WC gives TiNbVW in #216 (biaxially strained by +1.5% in the (001) plane, cell otherwise fixed) a N(E) within ~0.2 eV of E_F of 1.750 states/eV per atom and an average Fermi velocity of 3.663 10⁵ m/s. DFT-r2SCAN gives B3N2P in #119 (-0.8% axial strain in the [110] direction) a cell volume per atom of 8 A^3/atom. DFT-r2SCAN gives TiPd5 in Cmmm (remark: without LO-TO splitting) a highest optical phonon frequency at Γ of 217 1/cm. DFT-PBEsol predicts that Lu2ScCo3C6 in #5 has a longitudinal sound speed in the polycrystalline material of 6.377 km s⁻¹, a polycrystalline transverse sound velocity of 3.608 km s⁻¹ and a Debye temperature (elastic) of 540.7 K. DFT-PBEsol predicts that RhCu3Al4 in P4/mmm has a c33 of 188.2 GPa, a c44 of 98.37 GPa, a Poisson's ratio ν_H in the Hill approximation of 0.340, a longitudinal sound speed in the polycrystalline material of 5.827 km s⁻¹, a polycrystalline transverse sound velocity of 2.870 km s⁻¹ and a Debye temperature (elastic) of 408.3 K. DFT-PBEsol gives K5AuO2S in #123 an electron band mass of 0.94 m₀. DFT-PBEsol gives V3Mo2Rh in #123 a compression modulus of 243 GPa. PET-OMAD-S (machine-learned potential) gives In2B4As3N3 in #156 (remark: without LO-TO splitting) a highest optical phonon frequency at Γ of 1023 1/cm. DFT-r2SCAN gives In4Al4NAs7 in #160 a length of lattice vector a of 4.072 angstrom, a c of 79.69 angstrom, a mass density of 4.814 g/cm^3, a mean nearest-neighbour (NN) spacing of 2.409 angstrom, a minimum first-shell coordination distance d_min of As of 2.436 angstrom and a longest As bond length in the first coordination shell of 2.646 angstrom. DFT-PBEsol predicts that Ta2NbWRu2 in #65 (-1.5% axial strain in the [001] direction) has a cell volume per atom of 16 A^3/atom. DFT-r2SCAN predicts that KRbLi2I4 in #38 has an electron band mass of 0.34 m₀. r²SCAN+D3(BJ) predicts that GaBNAs in P-6m2 (at 0.5 GPa) has a lowest q = 0 optical phonon frequency ν_opt (minus sign if imaginary) of 26.14 1/cm. OFR2 predicts that CaNi3ZnAl in #10 has a cell volume per atom of 15 A^3/atom. DFT-r2SCAN predicts that Mo3WO12 in #1 (-1.5% equibiaxial strain in (001)) (remark: without LO-TO splitting) has a highest optical phonon frequency at Γ of 1038 1/cm. PET-OMAD-S (machine-learned potential) predicts that K5AuIBr3 in #8 has a cell volume per atom of 37 A^3/atom. DFT (LDA) predicts that BaAgBiTe3 in #11 has an electron band mass of 0.21 m₀. PET-OMat-S (machine-learned potential) predicts that TiNbC2 in R3m has an enthalpy of formation of -0.5 eV/atom. DFT-PBEsol predicts that HfZrCS in #160 has a lowest q = 0 optical phonon frequency ν_opt (minus sign if imaginary) of 164.7 1/cm. DFT-r2SCAN gives K2AuCuSe2 in #12 a mass density of 4.400 g/cm^3, a mean nearest-neighbour (NN) spacing of 2.653 angstrom, a length of lattice vector a of 14.94 angstrom, a cell length b of 4.840 angstrom, a c of 5.187 angstrom and a β (conventional cell) of 91.11 deg. HSE12 predicts that Ag2ZnSnS2Se2 in #42 has an electron band mass of 0.15 m₀. PET-OMAD-S (machine-learned potential) gives Zr3MoC2N2 in #187 a c44 of 133.1 GPa, a Poisson's ratio ν_H in the Hill approximation of 0.251, a longitudinal sound speed in the polycrystalline material of 7.635 km s⁻¹, a polycrystalline transverse sound velocity of 4.404 km s⁻¹ and a Debye temperature (elastic) of 646.2 K. WC gives Sn2PbSiO8 in Cmmm a computed direct band gap of 0.236 eV. DFT (LDA) predicts that Au4SnIn in #65 (remark: doubtful: it relaxed to a cell whose proportions differ from the given one's by over 8%) has an enthalpy of formation of -0.1 eV/atom. DFT-PBEsol predicts that Zr4AsP in #74 has a cell volume per atom of 19 A^3/atom.